Computed values

compound	symmetry	method	remark	result
Mo2Ta	P4/mmm, #123	DFT-PBEsol	-	formation energy -0.15 eV/atom
ZnCoSr2O2Se2	P3m1, #156	DFT-PBEsol	not the ground state	lowest optical phonon at the zone centre (negative if imaginary) 57.69 cm⁻¹
InAuMg	F-43m, #216	PET-OMAD-S (machine-learned potential)	without LO-TO splitting	highest zone-center phonon frequency 208 cm-1
Ir5Cr	Cmmm, #65	DFT-PBEsol	-	bulk modulus 362 GPa